Calculated properties

W on In's site in InGaZnO4 [P2/m] (Ga and Zn ordered in rows, charge +2, spin 1/2, on the In site with 6 O at a mean 2.19 Å, about Ci symmetry, nucleus: In with 6 O at 2.13 to 2.30 Å, 3.34 Å from the atom with the most spin, mean of 2 alike) was studied in HSE06 (remark: sensitive to the k-mesh), where its quadrupolar coupling constant C_Q of ¹¹⁵In equals 156 MHz, its electric field gradient asymmetry parameter equals 0.71, its atomic spin population (Voronoi partitioning) equals 0.002 electrons and its s-projected spin magnetization within the atom's PAW sphere equals 0.001 electrons.
Cd at the In position (Cd_In) in bixbyite In2O3 [No. 206] (charge +1, spin 1, on the In site with 6 O at a mean 2.19 Å, about C2 symmetry, nucleus: In with 6 O at 2.15 to 2.27 Å, 2.27 Å from the atom with the most spin, mean of 2 alike) was studied in r2SCAN on HSE06 geometries (remark: a lower, rearranged state exists), where its quadrupolar coupling constant C_Q of ¹¹⁵In equals 153 MHz and its atomic spin population (Voronoi partitioning) equals -0.005 electrons.